{"formula": "BaLa3Ga5Al", "sg": "Amm2", "xc": "DFT-r2SCAN", "E_coh [eV/atom]": 3.82, "N(EF) [per eV per atom]": 0.514}
{"formula": "hexagonal Ti2W4Al2C5", "sg": "P-6m2, hexagonal", "xc": "DFT-r2SCAN", "E_coh [eV/atom]": 7.07, "N(EF) [per eV per atom]": 0.162}